DFT results

wurtzite-structure AlN alloyed with Y at 25% cation-site occupancy, Y atoms filling entire columns along c, relaxed lattice, Al<sub>36</sub>Y<sub>12</sub>N<sub>48</sub> simulation cell; DFT (PBEsol) (remark: not checked against measurements); a-axis length: 3.288 angstrom; unit-cell parameter c: 5.102 angstrom
quartz (SiO<sub>2</sub>) (P3<sub>2</sub>21), (Mg<sub>Si</sub>–H<sub>i</sub>) defect complex, q = 0, S = 1/2, approximately C1 symmetry; PBEsol on HSE06 geometries; sum of H atomic spin populations: 0.00 electrons; sum of Mg atomic spin populations: -0.01 electrons; sum of O atomic spin populations: 1.00 electrons; sum of Si atomic spin populations: 0.00 electrons
surface reaction CH<sub>3</sub>NCH_ads → CH<sub>2</sub>NCH_ads + H_ads on IrAl(110), Al/Ir termination; optB88-vdW//rev-vdW-DF2 (remark: the same calculation in rev-vdW-DF2 missed its lab check); E<sub>a</sub> from the adsorbed reactant: 1.07 eV
a-HfO<sub>2</sub> with OH coverage of 6.7 nm⁻², surface O atom (bonded to H and Hf, and to Si of the adsorbate; 2.0 Å below the adsorbate-free surface's top heavy atom; one of 2 alike) beside intact adsorbed SiF4, adsorption density 0.84 nm⁻²; HSE06 ΔSCF on r2SCAN+rVV10 geometries (remark: its lab check passed, but had no case like this; one small patch, and a learned potential made the glass); E<sub>B</sub>(O 1s) (adsorbate-free surface E<sub>vac</sub> = 0, calibrated to one experimental line): 536.86 eV; binding energy offset of the oxygen 1s photoemission peak from the substrate's own peak: 2.51 eV
isolated system of one neutral titanium atom and one neutral zirconium atom, lowest electronic state found, relative to the separated-atom limit; scalar-relativistic r2SCAN (remark: not checked against measurements; r2SCAN's free Ti atom has a configuration that isn't the lowest in CCSD(T); r2SCAN's free Zr atom has a configuration that isn't the lowest in CCSD(T)); interaction potential at an internuclear distance of 1.5 Å: 7.535 eV; interaction potential at an internuclear distance of 1.6 Å: 3.129 eV; interaction potential at an internuclear distance of 1.8 Å: -0.867 eV; interaction potential at an internuclear distance of 2 Å: -1.998 eV
(2×1)-reconstructed Si(100) surface with one Si–OH and one Si–H per dimer, all Si–OH on the same side of the row, N atom (in C6H19N3Sn; bonded to H, 2 C and Sn; donating an H bond to O) of reacted Sn(NMe2)4 (split into C6H19N3Sn (with H from the slab, on Si) and C2H6N (on Si)), adsorption density 0.85 nm⁻²; r2SCAN ΔSCF on r2SCAN+rVV10 geometries (remark: its lab check passed, but had no case like this; other products may be lower); E<sub>B</sub>(N 1s) (adsorbate-free surface E<sub>vac</sub> = 0, calibrated to one experimental line): 404.32 eV
loss of a C atom from CNH* to the Al/Sc-terminated Al<sub>3</sub>Sc(111) surface, leaving NH* + C*; harmonic transition-state theory on optB88-vdW//rev-vdW-DF2 (remark: the same calculation in rev-vdW-DF2 missed its lab check on barriers; an adsorbed atom has sunk below the surface); base-10 logarithm of the per-site reverse rate constant in s⁻¹ at 300 °C and unit coverages: -5.3
amorphous phase of In-Ga-Zn-O with 5:1:3 cation stoichiometry, O atom (bonded to 2 In and 2 Zn; 2.90 Å from the defect) at an O vacancy holding one H (charge -1; as H on metal; the missing O was bonded to 2 In, 1 Ga and 1 Zn; nearest metals In at 1.8 Å, In at 1.9 Å, In at 2.7 Å, In at 3.3 Å and Ga at 3.6 Å); r2SCAN meta-GGA (remark: such values missed their lab check; a learned potential made the glass; it may ionize in a larger cell; metals trap two of the electrons, and in HSE06 such forms are almost never as stable as charge +1); ¹⁷O quadrupole coupling constant (C_Q): -1.83 MHz; η<sub>Q</sub>: 0.89